DFT results

initially bare β-Si3N4(10-10), then modified (2 N replaced by 3 O: 3.0 per nm²), recoil ejection of Si from the surface, kick along the outward normal to the Si atom, which has 2 Si-N and 2 Si-O bonds to the surface and lies 0.88 Å below the highest atom, 1.32 nm² cell at 0 K, one trajectory after a recoil of 21.42 eV | r2SCAN molecular dynamics | Si height change z(41.48 fs) − z(0) 3.55 Å | Si height change z(52.23 fs) − z(0) 4.06 Å | Si height change z(64.78 fs) − z(0) 4.54 Å | Si height change z(81.27 fs) − z(0) 5.07 Å | Si height change z(99.15 fs) − z(0) 5.57 Å
(100) face of Si0.5Ge0.5 with a dimer reconstruction of 2×1 periodicity and one chemisorbed hydrogen per dimer atom, recoil ejection of Si from the surface, kick along the outward normal to the Si atom, which has 3 Si-Ge and 1 Si-Si bonds to the surface and lies 2.69 Å below the highest atom, 1.22 nm² cell at 0 K, one trajectory after a recoil of 11.6 eV | r2SCAN molecular dynamics | Si height change z(56.05 fs) − z(0) 3.55 Å | Si height change z(68.57 fs) − z(0) 4.07 Å | Si height change z(81.77 fs) − z(0) 4.53 Å | Si height change z(99.37 fs) − z(0) 5.05 Å | Si height change z(119.17 fs) − z(0) 5.52 Å | Si height change z(145.57 fs) − z(0) 6.03 Å